Simulation summary

## GeSi<sub>11</sub> (Pmm2)
PBEsol results
theoretical E<sub>g</sub>: 0.42 eV

## NbHfCN (R3m)
HSE12 results
theoretical E<sub>g</sub>: 0.00 eV

## Th<sub>2</sub>NiMgN<sub>4</sub> (Pmm2)
r2SCAN results
density of states within about 0.2 eV of the Fermi energy: 0.199 states/eV per atom

## Pd<sub>2</sub>VNb (P4/mmm), fixed TaNbPd<sub>2</sub> cell
LDA results
density of states within about 0.2 eV of the Fermi energy: 1.017 states/eV per atom
avg. Fermi velocity v<sub>F</sub>: 3.597 10⁵ m/s

## NbBe<sub>2</sub> (P6/mmm)
PET-MAD-S 1.6 (machine-learned potential) results
enthalpy of formation: -0.23 eV atom⁻¹
lab value: NbBe2 (Fd-3m): formation enthalpy = -14.6 kcal/mol (298 K)

## AuAg<sub>2</sub>K<sub>3</sub>Cl<sub>6</sub> (C2/m)
PBEsol results
remark: doubtful
orientationally averaged effective hole mass (harmonic average): 3.045 m0

## Bi<sub>2</sub>S<sub>2</sub>Se (Immm)
TASK results
orientationally averaged effective hole mass (harmonic average): 0.283 m0

## Sn<sub>2</sub>AuSb (R-3m)
PBEsol results
density of states within about 0.2 eV of the Fermi energy: 0.441 states/eV per atom
avg. Fermi velocity v<sub>F</sub>: 9.626 10⁵ m/s
G<sub>VRH</sub>: 22.17 GPa
VRH Young's modulus: 60.22 GPa
elastic stiffness coefficient c<sub>11</sub>: 100.0 GPa
elastic stiffness coefficient c<sub>12</sub>: 49.31 GPa

## Lu<sub>2</sub>S<sub>2</sub>Te (Immm), fixed Sc<sub>2</sub>S<sub>2</sub>Te cell
r2SCAN0 results
theoretical minimum direct energy gap: 3.330 eV

## β-magnesium silver antimonide, (100)-plane biaxial strain: +1.5%
optB88-vdW results
density of states within about 0.2 eV of the Fermi energy: 0.154 states/eV per atom
strain-induced change in total energy: 2.599 meV/atom
mean biaxial stress (tension positive): 1.281 GPa

## RuPSe (P2<sub>1</sub>/c), (001)-plane biaxial strain: +2.25%
r2SCAN results
minimum optical phonon frequency ω<sub>min</sub> at the Γ point (imaginary modes negative): 134.5 cm^-1

## SnS (Cmc21), -4.5% biaxial strain in the (001) plane
r2SCAN+rVV10 results
strain-induced change in total energy: 20.88 meV/atom
mean biaxial stress (tension positive): -3.103 GPa

## Mn2GaB6 (R-3m)
PBEsol results
remark: without LO-TO splitting
highest-frequency Γ mode without LO–TO splitting: 914 cm^-1

## WSnS<sub>2</sub>Te<sub>2</sub> (P-6m2)
r2SCAN+rVV10 results
theoretical E<sub>g</sub>: 0.00 eV

## chalcopyrite silver aluminum selenide, uniaxially strained by -1% along [001]
PBEsol results
remark: without LO-TO splitting
highest-frequency Γ mode without LO–TO splitting: 355 cm^-1

## Ru<sub>2</sub>VTi (P4/mmm)
RPA@r2SCAN results
energy relative to the composition-weighted average of VRu and TiRu in their Pm-3m forms: 13.26 meV/atom

## VPdGa2 (P4/mmm), on the lattice of VNiGa2
PBEsol results
ρ<sub>0λ</sub> within the basal plane: 12.85 10⁻¹⁶ Ω m²
ρ<sub>0λ</sub> along c: 8.843 10⁻¹⁶ Ω m²

## NaZrRhSn (F-43m)
HISS results
theoretical E<sub>g</sub>: 1.51 eV

## Sn<sub>7</sub>Pd<sub>5</sub> (I4mm)
PET-OMat-S (machine-learned potential) results
enthalpy of formation: -0.42 eV atom⁻¹

## Ni<sub>6</sub>CuNb (Cmmm), (001)-plane biaxial strain: -2%
MN15-L results
density of states within about 0.2 eV of the Fermi energy: 0.908 states/eV per atom

## ordered InP<sub>0.75</sub>Sb<sub>0.25</sub> (I-42m)
PBEsol results
enthalpy of formation: -0.15 eV atom⁻¹

## ReFePd (P3m1), on the lattice of ReFeNi
HSE06 results
remark: doubtful: a control may not isolate what it is meant to, or may not be quite as described
minimum optical phonon frequency ω<sub>min</sub> at the Γ point (imaginary modes negative): 79.22 cm^-1

## MnCd<sub>3</sub>Se<sub>4</sub> (R3m)
AM05 results
remark: not the ground state
enthalpy of formation: -0.49 eV atom⁻¹

## Ca<sub>2</sub>LiPSe (P4/mmm)
PET-OMat-S (machine-learned potential) results
bulk modulus K: 38 GPa

## InHgCsCl<sub>6</sub> (P312)
MS-B86bl results
theoretical minimum direct energy gap: 3.062 eV

## InCrHf<sub>2</sub> (Cmmm)
vdW-DF-C09 results
density of states within about 0.4 eV of the Fermi energy: 0.717 states/eV per atom

## Ba2PbS3 (P-3m1)
PET-OMat-S (machine-learned potential) results
minimum optical phonon frequency ω<sub>min</sub> at the Γ point (imaginary modes negative): 29.43 cm^-1

## Ir<sub>2</sub>SrB<sub>2</sub> (Fddd)
PBEsol results
EPC constant λ: 0.201
electron mean free path λ (300 K): 11.39 nm

## Na2CsNbO4 (I-42m), -1% biaxial strain in the (001) plane
r2SCAN results
minimum optical phonon frequency ω<sub>min</sub> at the Γ point (imaginary modes negative): 91.78 cm^-1
mean high-frequency relative permittivity: 2.844
polarization-averaged long-wavelength refractive index: 1.686
n<sub>e</sub> − n<sub>o</sub>: 0.014

## Ni<sub>4</sub>CdSc (F-43m), uniaxially strained by +2% along [001]
WC results
theoretical E<sub>g</sub>: 0.00 eV

## Sn<sub>2</sub>Nb (I4/mcm)
PBEsol results
enthalpy of formation: -0.17 eV atom⁻¹

## ScPt2Sn (P63/mmc)
r2SCAN results
resistivity ρ at 300 K: 18.7 μΩ-cm